With PBE, we obtain for monoclinic InGa$_2$Al$_2$As$_2$P$_3$ (space group Cm) an E$_{mix}$ (ref. InGa$_2$Al$_2$As$_5$ and InGa$_2$Al$_2$P$_5$, both Cm) of 3.765 meV/atom and a hole conductivity effective mass (directional harmonic mean) of 0.194 m_e.